DFT results

crystal  symmetry  method  remark  energy of formation [eV per atom]  measured
Ti3S3Se2Te  P3m1  LDA  doubtful: it includes the strain energy of another functional's geometry  -1.1  -
Cu6Si  R-3m  r²SCAN  -  0.0  -
LaScO  P4/nmm  TM  -  -1.7  -
Ge2Te5  C2/m  SCAN  -  0.0  -
trigonal VW$_2$Se$_4$Te$_2$  P3m1  PET-OMat-S (machine-learned potential)  doubtful: it includes the strain energy of another functional's geometry  -0.4  -
NbVPt14  P-1  HSE06  -  -0.4  -
tetragonal MnIrCoAl  P4/nmm  MS-B86bl  doubtful: it includes the strain energy of another functional's geometry  -0.5  -
monoclinic CuFeP$_2$  P2$_1$/m  PET-OMat-S (machine-learned potential)  -  -0.2  -
tetragonal Cs$_2$CrOBr$_5$  I4mm  r2SCAN+rVV10  doubtful: it includes the strain energy of another functional's geometry  -1.6  -
zinc-blende tin(II) telluride  -  MS-B86bl  -  0.0  SnTe (Fm-3m): formation enthalpy = -61.3 kJ/mol (298 K)
tetragonal Ag$_2$InGaS$_4$  I$\bar{4}$2m  PBEsol  -  -0.5  -
monoclinic Tl$_2$PbSe$_3$  C2/m  optB88-vdW  doubtful: it includes the strain energy of another functional's geometry  -0.4  -